Simulation summary

* BaSrCa2Pt (P4/mmm), neutral Ca-on-Ba antisite defect (CaBa), 30-atom cell: r2SCAN+rVV10 density of states within about 0.4 eV of the Fermi level 0.728 states/eV per atom
* chalcopyrite CuAlS2 (I-42d): r2SCAN calculated widest gap near the Fermi level 2.296 eV, calculated gap between filled and empty levels 2.296 eV [lab value: band gap = 3.5 eV (chalcopyrite, 298 K)]
* CsCrTe2 (R-3m): LDA largest spin moment on one atom 3.622 μB
* Cu5Co2PtNi6 (Cm): PET-OMat-S (machine-learned potential) volume 11.6 Å³/atom
* alpha-TiAu, Pt substitutional on Ti (PtTi), 1 in 16: BEEF-vdW density of states within about 0.4 eV of the Fermi level 0.722 states/eV per atom
* Ba2Pt6GeAs (R-3m), Pb substitutional on As (PbAs), 1 in 4: r2SCAN-L density of states within about 0.4 eV of the Fermi level 0.382 states/eV per atom
* CaSb2F12, neutral F monovacancy (VF) (site 5 of 6) in a sheet, 30-atom cell: PBEsol (remark: doubtful) ionization potential 7.70 eV
* WNi7 (P-6m2), Pt substitutional on Ni (PtNi) (site 2 of 3), 1 in 21: PBEsol substitution energy -0.13 eV
* MnRh2Ga (Fm-3m), (110) face, 8.4 Å film: r2SCAN+rVV10 magnetic moment 1.18 μB/atom
* BaPd2Au (R-3m), (10-10) surface, 6.7 Å film: HSE06 density of states within about 0.2 eV of the Fermi level 0.263 states/eV per atom
* Sn2AsTe (R-3m): PBEsol bulk modulus 59 GPa
* Pt7Cu (Fm-3m), Zr substituting for Pt (next to 12 Pt), 1 in 28: PBEsol density of states within about 0.4 eV of the Fermi level 1.052 states/eV per atom
* MgLa5Sc2 (I4mm), In substitutional on Mg (InMg), 1 in 4: HISS (remark: doubtful: the cells may differ in a second way, such as a distortion that only some of them made, so their differences needn't come from the stated change) density of states within about 0.4 eV of the Fermi level 1.100 states/eV per atom
* Cu6ZnO8 (Fm-3m): r2SCAN+rVV10 density of states within about 0.4 eV of the Fermi level 0.451 states/eV per atom
* H2FePO5 (C2/c), N substitutional on O (NO) (next to 2 H), 5% N: PBEsol (remark: not the ground state; doubtful: the cell isn't fully relaxed) net spin moment of the cell 19 μB, largest spin moment on one atom 3.897 μB
* SrCu2Si2 (I4/mmm): HSE06 density of states within about 0.2 eV of the Fermi level 0.264 states/eV per atom
* MoPd7 (I4/mmm), (100) face, 7.8 Å film: r2SCAN surface energy 1.88 J/m2
* Ta5Mo2, (0001)-oriented film, about 13 Å thick ({111} on the underlying cubic axes), with V for the outermost Ta: vdW-DF-C09 density of states within about 0.2 eV of the Fermi level 0.967 states/eV per atom, spin polarisation near the Fermi level 11.35 %, largest spin moment on one atom 1.595 μB
* PdNi3 (C2/m): PBEsol density of states within about 0.2 eV of the Fermi level 1.632 states/eV per atom, mean Fermi velocity 2.384 10⁵ m/s, spin polarisation near the Fermi level -79.33 %, shear modulus (Hill average) 91.31 GPa, Young's modulus (Hill average) 240.4 GPa, largest spin moment on one atom 0.731 μB
* KAgC2 (P4/mmm), Cu substituting for Ag, 1 in 8: MS-PBEl calculated widest gap near the Fermi level 2.385 eV, calculated gap between filled and empty levels 2.385 eV
* Pd4Sn (Fdd2), (100) face, 4.8 Å film: r2SCAN (remark: doubtful: the cells may differ in a second way, such as a distortion that only some of them made, so their differences needn't come from the stated change) work function 5.00 eV
* Mo2V2S5Se3 (Pm): PBEsol+DMFT largest lasting moment of a d shell in the paramagnet 0.322 μB, largest instantaneous moment of a d shell 1.817 μB
* HfZrCuSi4 (Cmcm), (001) face, 3.7 Å film: r2SCAN work function 4.36 eV
* MgNiZn11 (P-1): optB88-vdW density of states within about 0.4 eV of the Fermi level 0.318 states/eV per atom
* ZrTiN (C2/m), (001) surface, 9.9 Å film: r2SCAN+SOC density of states within about 0.2 eV of the Fermi level 0.864 states/eV per atom
* Ag3O4 (P21/c): r2SCAN density of states within about 0.4 eV of the Fermi level 0.414 states/eV per atom
* Ba12AlZn2 (I4/m): PBEsol formation energy -0.07 eV/atom
* Zr3Ni4BiAsSb2 (I222): PBEsol electron effective mass 0.44 m_e
* Ga5Al3N4P4 (Pm), As substitutional on P (AsP) (site 2 of 4), 1 in 8: r2SCAN lattice constant a 6.093 Å, lattice constant b 3.505 Å, lattice constant c 11.57 Å, mean distance from the doped site to its 4 nearest neighbours 2.330 Å, change in volume per atom 0.792 %
* AgInBi (F-43m), neutral Ag vacancy, 24-atom cell, from the pure elements: PET-OMat-S (machine-learned potential) formation energy 0.28 eV
* Na2Li3SbO5 (Cm): MACE-MPA-0 (machine-learned potential) transverse speed of sound in a polycrystal 3.481 km/s, elastic Debye temperature 506.4 K
* LaCrCl3F3 (Fmm2): optB86b-vdW+U+SOC largest spin moment on one atom 2.986 μB, largest orbital moment on one atom, in size 0.040 μB